an extra Al atom in hydrogenated amorphous silicon carbonitride (SiCN:H) with 21% H (mean over cells' lowest sites) was studied in DD-PBE0 on r²SCAN geometries (remark: not checked against measurements; the glass is a bond-switching model; the guest binds to a flaw of the glass in some cells; an electronic state is unsure), where its (+1/0) CTL above the VBM equals 1.90 eV.

A vacancy of P in zinc-blende InP in F-43m (net spin 1 μB at charge +2 and 0 μB at charge +1) was studied in HISS (remark: one charge is never the lowest (negative U); this method missed its lab check), where its (+2/+1) CTL above the VBM equals 0.38 eV and its (+2/+1) CTL below the CBM equals 1.35 eV.

In the lab, Ge (Fd-3m) shows a defect level below the conduction band of 0.012 eV (for Bi, donor, impurity concentration below 5e15 cm-3) and a defect level below the conduction band of 13 meV (for Bi, donor). Within r²SCAN with HSE06 band edges + a hydrogenic model with r²SCAN's band mass, Bi on Ge's site in diamond-cubic Ge in Fd-3m (remark: an unsure finite-size correction; spin-orbit coupling matters here, and is left out; too shallow, from the light mass at Γ; this method missed its lab check) is found to have a (+1/0) CTL above the VBM of 0.76 eV and a (+1/0) CTL below the CBM of 0.00 eV.

Within G0W0@r²SCAN + r²SCAN relaxation energies, Zr on Si's site in α-Si3N4 in P31c (on the 6c site with 4 N neighbours at a mean 1.74 Å) (remark: less sure for a partly filled d or f shell; the host's gap may be too narrow; not converged with the cell's size; not checked against measurements) is found to have a (0/−1) CTL above the VBM of 5.33 eV.

A gallium–nitrogen divacancy (V(Ga)–V(N)) in GaN (lowest formation energy configuration for each q) was studied in r2SCAN meta-GGA (remark: its two charges lie on unlike sites or axes; not checked against measurements), where its (−1/−2) CTL above the VBM equals 1.34 eV, its pressure coefficient of the (-1/-2) charge transition level with respect to the valence band edge equals 0 meV/GPa and its d(E_C − E_T)/dp, -1/-2 level equals 36 meV/GPa.

Within HSE06 hybrid DFT, Ca on Pb's site in PbZrO3 in Pbam (on the 4h site with 8 O neighbours at a mean 2.73 Å) (remark: a charge may not be stable; the host's gap is unsure; the carriers may be the host's own) is found to have a (0/−2) CTL above the VBM of 3.77 eV and a (0/−2) CTL below the CBM of 0.12 eV.

Vanadium at the Ca position in fluorite CaF2 was studied in HSE06 hybrid DFT (remark: less sure for a partly filled d or f shell; the carriers may be the host's own; a charge may not be stable; the host's gap may be too narrow; this method missed its lab check), where its (+3/+2) CTL above the VBM equals 1.17 eV and its (+3/+2) CTL below the CBM equals 8.27 eV.

Within G0W0@r²SCAN + r²SCAN relaxation energies, S at the O position in HfZrO4 in P-1 (ordered alloy, 2i site coordinated by 1 Hf, 2 Zr and 1 O, mean distance 2.20 Å) (remark: an unsure finite-size correction; the host's gap may be too narrow; not converged with the cell's size; not checked against measurements) is found to have a (+6/+4) CTL above the VBM of 1.09 eV and a (+4/+2) CTL above the VBM of 1.47 eV.

Within HSE06 on r²SCAN geometries, an extra Zn atom in amorphous Si4O5N2 (mean over cells' lowest sites) (remark: not checked against measurements; a learned potential made the glass; charge or spin leaves the guest in some cells) is found to have a (+2/+1) CTL above the VBM of 2.04 eV and a (+1/0) CTL above the VBM of 2.17 eV.

Within HISS, a vacancy of Ga next to a vacancy of O in InGaZnO4 in P2/m (with its cations ordered, on the O site with 2 Ga + 2 Zn neighbours at a mean 2.03 Å, net spin 1 μB at charge +2 and 2 μB at charge +1, in a metastable form at charge +1) (remark: one charge is never the lowest (negative U); this method missed its lab check) is found to have a (+2/+1) CTL above the VBM of 3.76 eV and a (+2/+1) CTL below the CBM of 0.28 eV.

Within DD-r²SCAN, the Si-O pair (Si(Zr)–O(i)) in monoclinic ZrO2 in P2_1/c (lowest formation energy configuration for each q) (remark: not checked against measurements) is found to have a (+1/0) CTL above the VBM of 1.62 eV, a pressure coefficient of the (+1/0) charge transition level with respect to the valence band edge of 1 meV/GPa and a d(E_C − E_T)/dp, +1/0 level of 1 meV/GPa.

Within r2SCAN meta-GGA, the B-vacancy pair (B(Ge)–V(Si)) in zincblende SiGe in F-43m (alloy with ordered site occupancy, spin-only moment 0 μ_B at charge state +1, 1 μ_B at charge state 0) (remark: one charge would lose its carrier to a band; this method missed its lab check) is found to have a (+1/0) CTL above the VBM of -0.03 eV and a (+1/0) CTL below the CBM of 0.80 eV.

P at the Al position in GaAl7N8 in Cm (ordered alloy, Wyckoff position 4b, coordinated by 4 N at an average distance of 1.89 Å) was studied in G0W0@r²SCAN + r²SCAN relaxation energies (remark: the host's gap may be too narrow; not converged with the cell's size; not checked against measurements), where its (0/−2) CTL above the VBM equals 5.11 eV.

S-substitutional C in freestanding ML 1T-SnS2 was studied in HSE06 hybrid DFT (remark: the same atoms are lower as another defect; such values missed their lab check), where its (+1/0) CTL above the VBM equals 1.61 eV, its (+1/0) CTL below the CBM equals 0.91 eV and its ε(+1/0) vs. vacuum equals -5.83 eV.

Within DD-r²SCAN, Ga on Si's site next to a vacancy of Si in diamond cubic Si in Fd-3m (net spin 1 μB at charge 0 and 2 μB at charge -1) (remark: the spin is unsure) is found to have a (0/−1) CTL above the VBM of 0.61 eV and a (0/−1) CTL below the CBM of 0.54 eV.

The O-vacancy pair (O(C)–V(C)) in 4H-SiC (lowest formation energy configuration for each q) was studied in DD-r²SCAN (remark: not checked against measurements), where its (+1/0) CTL above the VBM equals 1.93 eV, its pressure coefficient of the (+1/0) charge transition level with respect to the valence band edge equals 5 meV/GPa and its d(E_C − E_T)/dp, +1/0 level equals -2 meV/GPa.